In<sub>5</sub>Ga<sub>2</sub>As<sub>3</sub>Sb<sub>4</sub> (No. 160) | PBEsol | incompressibility 49 GPa
L12 Fe<sub>3</sub>Pt, biaxial ε<sub>∥</sub> = -3%, (111) plane | r2SCAN | computed energy band gap 0.0 eV